DFT results

HSE06 predicts that the K$_{2}$SnBr$_{4}$ (100) surface (space group C2/m, monoclinic) (12.4 Å thick) has a γ$_{surf}$ of 0.1 J m⁻². PBEsol predicts that the $\mathrm{C_{N}}$ defect (next to 2 Ga and 2 In) in In$_{3}$Ga$_{2}$AlN$_{6}$ (space group P2, monoclinic) (1/12 substitution) (remark: doubtful: it relaxed to a cell whose proportions differ from the given one's by over 8%) has a ΔE$_{sub}$ of 3.4 eV. PBEsol gives BaAu3Bi3 (space group P63/m) a DOS near E$_{F}$ (about ±0.4 eV) of 0.383 states/eV per atom, a Hill-averaged shear modulus G$_{H}$ of 16.09 GPa, an E$_{Hill}$ of 43.79 GPa, an elastic stiffness constant C$_{11}$ of 62.58 GPa, an elastic stiffness constant C$_{12}$ of 38.62 GPa and an elastic stiffness constant C$_{13}$ of 48.12 GPa. HSE06 gives Tl$_{2}$MnSnCl$_{6}$ (space group R$\bar{3}$, rhombohedral) (remark: not the ground state; doubtful: it includes the strain energy of another functional's geometry) an E$_{form}$ of -1.2 eV per atom. HSE06 predicts that the $\mathrm{Va_{Pd}}^{×}$ defect in Pd$_{6}$Ga$_{8}$Al (space group R$\bar{3}$, rhombohedral) (relative to the pure elements, supercell of 30 atoms) (remark: doubtful: it includes the strain energy of another functional's geometry) has a formation energy of 2.2 eV. r²SCAN predicts that a (100)-oriented film of Ba$_{3}$Pd$_{7}$In$_{2}$ (ca. 14 Å thick, in the ordered crystal's own setting, outermost In sites occupied by Ga) (remark: doubtful: a label or description may not fit the structure that was computed) has an electron work function of 3.3 eV. r²SCAN gives the (110) surface of MgCdSSe (space group P4/mmm) (10.9 Å film) a CBM depth below vacuum of 4.6 eV. PBEsol gives the WRhNi$_{6}$ (100) surface (space group I4/mmm, tetragonal) (9.1 Å thick) a γ$_{surf}$ of 2.8 J m⁻². HSE06 gives the $\mathrm{Pd_{Rh}}$ defect in AgRhF$_{4}$ (space group Cmmm, orthorhombic) (25% Pd doping) a calculated gap between the highest occupied and lowest unoccupied levels of 0.548 eV, a total spin magnetic moment of the cell of 1 μ_B and a largest atomic spin magnetic moment of 0.809 μ_B. r²SCAN gives the YHf$_{2}$N$_{3}$ (11$\bar{2}$0) surface (space group P$\bar{3}$m1, trigonal) (4.9 Å thick) an electron work function of 3.2 eV. SCAN+rVV10 predicts that the $\mathrm{In_{Sc}}$ defect (8-fold site) in Sc$_{5}$Si$_{3}$ (space group P6$_{3}$/mcm, hexagonal) (1/30 substitution) has a DOS near E$_{F}$ (about ±0.4 eV) of 0.605 states/eV per atom. SG4 gives the $\mathrm{Ti_{Ta}}$ defect (next to 12 Co, 1 Ta and 3 W) in Ta$_{3}$WCo$_{8}$ (space group P3m1, trigonal) (1/9 substitution) a DOS near E$_{F}$ (about ±0.4 eV) of 1.473 states/eV per atom. LDA gives the $\mathrm{Hf_{V}}$ defect in AlB2-type vanadium diboride (space group P6/mmm, hexagonal) (1/8 substitution) a DOS near E$_{F}$ (about ±0.4 eV) of 0.412 states/eV per atom. PET-MAD-S 1.6 (machine-learned potential) gives TaV$_{4}$Mo$_{5}$ (space group P4/mmm, tetragonal) a V/N of 15 Å^3/atom. PBEsol gives Ta$_{8}$Ni$_{3}$Pt (space group P422, tetragonal) a calculated E$_{g}$ of 0.0 eV. PBEsol predicts that the nickel trifluoride (11$\bar{2}$0) surface (space group R$\bar{3}$, rhombohedral) (9.6 Å thick) has a γ$_{surf}$ of 0.7 J m⁻². N12 predicts that the La$_{3}$W$_{2}$N$_{6}$ (101) surface (space group I4/mmm, tetragonal) (11.7 Å thick) has a DOS near E$_{F}$ (about ±0.2 eV) of 0.297 states/eV per atom. HSE06 predicts that WCo$_{4}$Al (space group P$\bar{3}$m1, trigonal) has a DOS near E$_{F}$ (about ±0.4 eV) of 0.471 states/eV per atom, a spin polarization near E$_{F}$ of -26.63 % and a largest atomic spin magnetic moment of 2.083 μ_B. optB86b-vdW gives Ir$_{3}$Si$_{2}$ (space group P$\bar{3}$m1, trigonal) a DOS near E$_{F}$ (about ±0.2 eV) of 0.204 states/eV per atom. AM05 gives the $\mathrm{Al_{Ga}}$ defect (site 1 of 4) in InGa$_{4}$NAs$_{4}$ (space group R3m, rhombohedral) (1/16 substitution) (remark: doubtful: it includes the strain energy of another functional's geometry) a ΔE$_{sub}$ of -0.2 eV. MGGAC predicts that Ba$_{2}$LaTaO$_{6}$ (space group R$\bar{3}$, rhombohedral) has a calculated width of the largest electronic gap close to E$_{F}$ of 4.362 eV and a calculated gap between the highest occupied and lowest unoccupied levels of 4.362 eV. r²SCAN gives a neutral Ga vacancy (site 2 of 7) in Ga7P4As2Sb (space group Cm) (42-atom cell) (remark: doubtful: the moment doesn't fit the electron count, so bands are partly filled on this k-mesh) a total spin magnetic moment of the cell of 2 μ_B and a largest atomic spin magnetic moment of 0.354 μ_B. HSE06 predicts that a (110)-oriented film of Ca$_{2}$Pd$_{2}$In$_{3}$ (with a thickness of about 8 Å, orientation given in the ordered crystal's own axes) has an electron work function of 3.2 eV. r²SCAN gives Rh$_{2}$Pt$_{9}$Au (space group P4/mmm, tetragonal) a lattice parameter a of 3.937 angstrom and a lattice constant c of 11.80 angstrom. r²SCAN+D3(BJ) predicts that a neutral vacancy on the vanadium sublattice (next to 6 S) in W2V2S7Se (space group P3m1) (36-atom cell) has an average outward displacement of the defect's nearest neighbors of 0.388 angstrom and a maximum displacement of a host atom from its unrelaxed position of 1.011 angstrom. HSEsol predicts that the $\mathrm{Ge_{Sn}}$ defect (site 2 of 2) in Ti$_{2}$Sn$_{3}$Se$_{10}$ (space group P$\bar{1}$, triclinic) (1/6 substitution) has a DOS near E$_{F}$ (about ±0.4 eV) of 0.275 states/eV per atom. BEEF-vdW predicts that the (101) face of YLF (lithium yttrium fluoride) (9.3 Å thick) (remark: doubtful: it includes the strain energy of another functional's geometry) has a γ$_{surf}$ of 1.0 J m⁻². r²SCAN gives the AgPSe (100) surface (space group Pnma, orthorhombic) (6.1 Å thick) a mean nearest-neighbour distance of 2.290 angstrom, a slab thickness between the outermost nuclei of 4.188 angstrom and a minimum nearest-neighbour distance of 2.233 angstrom. r²SCAN gives the $\mathrm{Ca_{V}}$ defect in alpha-zinc orthovanadate (1/4 substitution) a lattice parameter a of 6.015 angstrom, a cell parameter along the b axis of 12.04 angstrom, a lattice constant c of 8.449 angstrom, a mean dopant-site bond length (CN = 4) of 2.257 angstrom and a relative change in mean atomic volume of 6.243 %. v2-sregTM predicts that the $\mathrm{In_{Sb}}$ defect (site 2 of 3) in La$_{2}$MnPd$_{3}$Sb$_{4}$ (space group C222, orthorhombic) (1/12 substitution) (remark: not the ground state) has a DOS near E$_{F}$ (about ±0.4 eV) of 0.514 states/eV per atom, a spin polarization near E$_{F}$ of -27.72 %, a total spin magnetic moment of the cell of 11.97 μ_B and a largest atomic spin magnetic moment of 3.643 μ_B. r²SCAN gives SrAu3Ge (space group C2/m) a lattice parameter a of 8.877 angstrom, a cell parameter along the b axis of 8.877 angstrom and a lattice constant c of 5.606 angstrom. PBEsol predicts that the ZrNbNiP (010) surface (space group P2$_{1}$/m, monoclinic) (5.3 Å thick) has a DOS near E$_{F}$ (about ±0.2 eV) of 1.028 states/eV per atom.